Calculated properties

compound, symmetry, theory, net spin moment [μ_B/atom]
cubic K2LiScH6 (potassium lithium scandium hydride), Fm-3m, DFT (r2SCAN), 0.00
tetragonal lithium yttrium fluoride, P4/nbm, r²SCAN0, 0.00